| Crystal | Case | Method | Remark | Result |
|---|---|---|---|---|
| Si on Hf's site in a stack of amorphous HfO2 between TiN(001) electrodes with 5.2 more O per nm² | 3.1 Å from the electrode's outer plane at interface 1, in the amorphous HfO2, at a site bonded to 1 N + 7 O, 8.6×10¹³ per cm² | GGA-PBEsol | one site in one model; the defect moves or rebonds away from this site; not checked against measurements | defect formation energy at the Fermi level of the electrode, relative to Si and hcp Hf 2.93 eV |
| a Ti vacancy in a stack of monoclinic ZrO2(010) between TiN(001) electrodes with 5.5 more O per nm² | 4.3 Å inside the electrode from interface 1, at a site bonded to 6 N, 9.2×10¹³ per cm² | r2SCAN meta-GGA | one site in one model; not checked against measurements | formation energy at the electrode's Fermi level (against hcp Ti) 3.36 eV |
| O vacancy in W(110)/a-HfO2/W(110) with Δn_O = +6.2 nm⁻² | amorphous HfO2 region, 9.6 Å away from the last atomic plane of the electrode at interface 1, bonded to 3×Hf, 8.8×10¹³ cm⁻² | r2SCAN meta-GGA | one site in one model; only metastable here; not checked against measurements | ΔE_f at the gate-electrode Fermi level, O2 molecules as reference 6.75 eV; oxygen scavenging energy of this site, with the O ending as an interstitial in the electrode interior (negative = favorable) 6.82 eV; E(O moved to nearer interface) − E(O at this site) 2.73 eV |